DFT results

When the initial uptake of MoCl5 with no inhibitor on Ru(0001), with a full layer of H in fcc hollows versus amorphous SiO2 with 4.1 OH per nm² (partial pressure of the precursor: 10 Pa) is calculated with transition-state theory on rev-vdW-DF2//r2SCAN+rVV10 (no better than guessing on published processes) (remark: this method missed its lab check on sticking probabilities; first steps on ideal surfaces, not a film's selectivity; one patch of a glass that a learned potential made; the limits are for a further step that takes 1 s or no time; the slab has a lower form; this approach missed its lab check on selectivity; uptake on SiO2 may be too low), the lower limit of log10 of the uptake rate on H-covered Ru over that on SiO2 (250 °C) is -9.4, the lower limit of log10 of the uptake rate on H-covered Ru over that on SiO2 (400 °C) is -10.0, the lower limit of log10 of the uptake rate on H-covered Ru over that on SiO2 (550 °C) is -10.4, the upper limit of log10 of the uptake rate on H-covered Ru over that on SiO2 (250 °C) is -2.0, the upper limit of log10 of the uptake rate on H-covered Ru over that on SiO2 (400 °C) is -1.7 and the upper limit of log10 of the uptake rate on H-covered Ru over that on SiO2 (550 °C) is -1.5.